Task: estimate the r2SCAN meta-GGA result for manganese substituting for silicon at the Σ5 (310)[001] symmetric tilt grain boundary in fluorite CoSi$_{2}$ (Si substitutional site, 0.2 Å off the boundary plane, 1 solute/0.89 nm²) (remark: not checked against measurements).
Answer: E$_{seg}$ relative to a substitutional site in bulk CoSi$_{2}$ (negative if bound) -0.87 eV

Task: estimate the r2SCAN meta-GGA result for As_Si at the coincidence-site-lattice interface between Si-terminated CoSi$_{2}$(111) and bcc Ta(110) (1 solute per 1.22 nm², 5:8 surface unit cell match, twist angle 24.7°, Ta strain 0.5% and -1.5%) (remark: not checked against measurements; an idealized interface, with no sites tried inside the Ta).
Answer: energy change on moving the solute from a substitutional site in bulk CoSi$_{2}$ to the most stable segregation site -0.34 eV

Task: estimate the r2SCAN meta-GGA result for Cl substituting for Co at the coincidence interface of Si-terminated CoSi2(111) with Si-terminated 3C-SiC(111) (substituting for Co 1.9 Å from the interface plane, one solute atom per 1.10 nm², matched at 9:13 surface cells, rotated by 13.9°, SiC strained by 1.5% and 1.5%) (remark: not checked against measurements; an idealized interface, with no sites tried inside the SiC; a lower, rearranged form isn't counted).
Answer: E$_{seg}$ relative to a substitutional site in bulk CoSi$_{2}$ (negative if bound) -0.68 eV

Q: What does RPBE give for S substituting for Co at the coincidence interface of Si-terminated CoSi2(111) with N-terminated wurtzite AlN(000-1) (1 solute per 1.10 nm², 9:13 surface unit cell match, twist angle 13.9°, AlN strain 0.7% and 0.7%) (remark: not checked against measurements; an idealized interface, with no sites tried inside the AlN; the solute relaxes over 1 Å off that site)?
A: The energy change on moving the solute from a substitutional site in bulk CoSi$_{2}$ to the most stable segregation site is -0.73 eV.

Task: estimate the r2SCAN meta-GGA result for Cu substituting for Si at the coincidence interface of Si-terminated CoSi2(111) with N-terminated WC-type TaN(0001) (substituting for Si 2.3 Å from the interface plane, one solute atom per 0.86 nm², matched at 7:12 surface cells, rotated by 10.9°, TaN strained by -2.2% and -2.2%) (remark: not checked against measurements; an idealized interface, with no sites tried inside the TaN; a lower structure may exist; the clean interface may be only metastable).
Answer: E$_{seg}$ relative to a substitutional site in bulk CoSi$_{2}$ (negative if bound) -0.44 eV

Q: What does r2SCAN meta-GGA give for Ru substituting for Si at the coincidence interface of Si-terminated CoSi2(111) with β-Si3N4(0001) (substituting on the most open Si site, one solute atom per 0.49 nm², matched at 4:1 surface cells, rotated by 0°, Si3N4 strained by -1.2% and -1.2%) (remark: not checked against measurements; an idealized interface, with no sites tried inside the Si3N4; depends on the coverage, as the cell is narrow)?
A: The E$_{seg}$ relative to a substitutional site in bulk CoSi$_{2}$ (negative if bound) is -0.44 eV.

Task: estimate the r²SCAN+rVV10 result for C replacing Si at the CoSi$_{2}$(111)/graphene-bilayer coincidence interface (Si-terminated CoSi$_{2}$) (substituting for Si 5.3 Å from the interface plane, one solute atom per 1.10 nm², matched at 3:7 surface cells, rotated by 10.9°, graphene strained by 0.1% and 0.1%) (remark: not checked against measurements; an idealized interface, with no sites tried inside the graphene).
Answer: E$_{seg}$ relative to a substitutional site in bulk CoSi$_{2}$ (negative if bound) -0.69 eV